r2SCAN on HSE06 geometries gives Mg_Zr-Si_Zr in monoclinic ZrO₂ (charge -1, spin 1/2, about C1 symmetry, nucleus: Mg with 7 O at 2.04 to 2.42 Å, part of the defect, 4.79 Å from the atom with the most spin) (remark: this charge is never the stable one) a quadrupole coupling eQVzz/h of ²⁵Mg of 4.73 MHz and a net spin on the atom (in its Voronoi cell) of 0.001 electrons.
HSE gives B on Mg's site next to a vacancy of Mg in MgO in Fm-3m (charge 0, spin 1/2, about Cs symmetry, nucleus: Mg with 6 O at 2.03 to 2.14 Å, 2.14 Å from the atom with the most spin, mean of 2 alike, the lower in isotropic coupling's size of 2 such) (remark: HSE06, which gave the structure, may spread the hole too far) a quadrupole coupling eQVzz/h of ²⁵Mg of -5.08 MHz, a field-gradient asymmetry η of 0.47, a net spin on the atom (in its Voronoi cell) of -0.004 electrons, a net s spin on the atom (in its PAW sphere) of -0.001 electrons, a net p spin on the atom (in its PAW sphere) of -0.001 electrons and a net d spin on the atom (in its PAW sphere) of -0.001 electrons.
PBEsol on HSE06 geometries gives Mg_Ga-Sn_Ga in β-Ga₂O₃ (charge +1, spin 1/2, on the Ga site with 6 O at a mean 2.00 Å and the Ga site with 6 O at a mean 2.00 Å, about C1 symmetry, nucleus: Mg with 6 O at 1.98 to 2.12 Å, part of the defect, 2.12 Å from the atom with the most spin) a quadrupole coupling eQVzz/h of ²⁵Mg of 5.38 MHz and a net spin on the atom (in its Voronoi cell) of -0.003 electrons.
r2SCAN on HSE06 geometries predicts that Mg on Hf's site next to Zr on Hf's site in monoclinic HfO2 in P21/c (charge -1, spin 1/2, about C1 symmetry, nucleus: Mg with 6 O at 2.02 to 2.24 Å, part of the defect, 2.17 Å from the atom with the most spin) (remark: this charge is never the stable one) has a quadrupole coupling eQVzz/h of ²⁵Mg of 4.39 MHz and a net spin on the atom (in its Voronoi cell) of -0.004 electrons.
PBEsol on HSE06 geometries predicts that Mg_Si-Fᵢ in 4H-SiC in P6₃mc (4H polytype, charge 0, spin 1/2, on the quasi-cubic site of Si, about Cs symmetry, nucleus: Mg with 1 F at 1.79 Å, 4 C at 2.02 to 2.29 Å and 3 Si at 2.56 to 2.64 Å, part of the defect, 2.19 Å from the atom with the most spin) has a quadrupole coupling eQVzz/h of ²⁵Mg of -15.6 MHz and a net spin on the atom (in its Voronoi cell) of 0.041 electrons.
DD-PBE0 on HSE06 geometries gives C_O-Mg_Hf in ordered Hf₀.₅Zr₀.₅O₂ in Pc (polar orthorhombic phase, Hf and Zr in alternate (001) planes, charge -1, spin 1/2, on the O site with 2 Hf and 1 Zr at a mean 2.11 Å, about C1 symmetry, nucleus: Mg with 6 O at 1.96 to 2.44 Å and 1 C at 2.33 Å, part of the defect, 2.33 Å from the atom with the most spin) a quadrupole coupling eQVzz/h of ²⁵Mg of -8.59 MHz and a net spin on the atom (in its Voronoi cell) of 0.015 electrons.